Calculated properties

## cleavage of the Si–O bond in Si(OH)3-OH by aqueous HF, extra explicit waters: 4, etchant: 1 M, mechanism: associative
DLPNO-CCSD(T)/CBS//B3LYP-D4 plus ωB97M-V/SMD solvation results
remark: this method missed its lab check; the change with temperature is unreliable
log10 of the Eyring rate per bond in s⁻¹ (80 °C, 1 mol/L of etchant): 0.6

## aqueous oxidation of Si(OSiH3)2(OH)-CH3 (low-k organosilicate cluster model) at its Si-C bond by peracetic acid (PAA), 3 extra explicit H2O, [etchant] = 1 M, multistep oxidation pathway
r2SCAN-D4/SMD//B3LYP-D4 results
remark: this method missed its lab check; the change with temperature is unreliable
log10 of the Eyring rate per bond in s⁻¹ (80 °C, 1 mol/L of etchant): -3.2

## the aqueous cleavage of the Si-Si bond of Si(OH)3-SiH2PH2 (a cluster model of phosphorus-doped silicon) by HF, 3 further explicit waters, etchant at 1 mol/L, associative path
ωB97M-V/C-PCM//B3LYP-D4 results
remark: this method missed its lab check; the change with temperature is unreliable
log10 of the Eyring rate per bond in s⁻¹ (80 °C, 1 mol/L of etchant): -0.6

## wet-chemical oxidation of the Si-H bond in SiH2(OH)-H with aqueous PAA (peracetic acid), 3 extra explicit H2O, [etchant] = 1 M, multistep oxidation pathway
r2SCAN-D4/SMD//B3LYP-D4 results
remark: this method missed its lab check; the change with temperature is unreliable
log10 of the Eyring rate per bond in s⁻¹ (80 °C, 1 mol/L of etchant): 3.6